crystal	symmetry	case	functional	result
trigonal WTiSi3C5	P3m1	-	PBEsol	atomic volume 11.3 Å³ per atom
monoclinic ordered Sc0.5Ga0.5N	Cm	uniaxial strain ε = +1% along [010]	TASK	calculated min. direct gap 2.969 eV